Computed values

Gd2O15W4 in P21/c, #14 by r²SCAN => shear modulus 28 GPa, Young's modulus 71 GPa
AlFe2Pt3 in Cmmm, #65 by r²SCAN => mean energy of a set of vacancies 0.50 eV
CoNiSi4 in P4/mmm, #123, copper in an interstitial position (Cu_i) by r²SCAN => binding energy of one added Cu atom -1.88 eV, volume that one added Cu atom takes up 7.3 Å³, change of the cell's net moment with one Cu atom added 0.00 μB
CdCu2SnTe4 in I-42m, #121 by HSE => calculated least direct gap 0.71 eV, calculated band gap with spin-orbit coupling 0.46 eV
CuNi2 in I4/mmm, #139 by r²SCAN => density 9.26 g/cm³, energy above competing phases 43 meV/atom, cohesive energy 4.36 eV/atom, states at Fermi level 0.68 per eV per atom
ordered Mg0.8Hg0.2S in R3m, #160 by DD-RSH-CAM => calculated band gap by DD-RSH-CAM 3.16 eV
BaCs2O7P2 in P21/c, #14 by HSE => calculated band gap 6.6 eV
14H-SiC in P3m1, interstitial Na by a hydrogen-like model (on r²SCAN's band mass) (remark: a hydrogen-like estimate) => defect's donor level, below the conduction-band bottom 0.07 eV, defect's deepest level, from the nearer band edge 0.07 eV
O29V12 in C2/m, #12 by r²SCAN => density 3.59 g/cm³, energy above competing phases 28 meV/atom, cohesive energy 5.85 eV/atom, states at Fermi level 0.12 per eV per atom
TlPt2Se3 in P-3m1 by r²SCAN with spin-orbit coupling => inversion energy by r2SCAN (negative if inverted) 0.66 eV
LaN3Ta in P21/c, #14, neutral tantalum-site vacancy (VTa), Ta-rich chemical potentials by r²SCAN => formation energy 7.0 eV
Br2CdCl2Tl2 in I4/mmm, #139 by r²SCAN+rVV10 => formation energy -1.1 eV per atom
AsGeSe in Pnna, #52 by r²SCAN+rVV10 => exfoliation energy 18.0 meV/Å²
S4SnSr2 in Ama2, #40 by r²SCAN, without spin-orbit coupling, over all directions => mean electron effective mass 0.56 electron masses
Mg2Te3Zn in Cc, #9 by the study of doping limits (r²SCAN, against HSE06's band edges) => n-type doping limit below the conduction-band bottom 0.36 eV, p-type doping limit above the valence-band top 0.02 eV, higher doping limit 0.36 eV
CdGa4Sb4Te in R3m, #160 by r²SCAN => net magnetic moment 0.0 μB per atom
WIr7 in Fm-3m, (110) surface by r²SCAN => surface energy 3.2 J/m²
Cu2GdLiSb2 in P-3m1, #164 by r²SCAN => volume 20 Å³ per atom
IrNTi3 in Cmcm, #63 by r²SCAN => volume 13 Å³ per atom
LaSnO in P4/nmm by HSE => volume 23 Å³ per atom
Be3Te4Zn in P-43m, #215, (100) face by the study of adsorption in HSE06 (starting from r²SCAN+rVV10's structures) => adsorption energy of CO by HSE06 -0.52 eV
Ag2In2Se3S in C2 by HSE => calculated least direct gap 1.07 eV, calculated band gap with spin-orbit coupling 1.03 eV
Mo3FeB3 in Cmcm, (130) surface by r²SCAN (remark: on (130), nearest to Fe) => barrier to splitting gaseous N2 in r2SCAN 0.10 eV
Ca3IrZn2 in Pnma, #62 by GGA-PBEsol => volume 25 Å³ per atom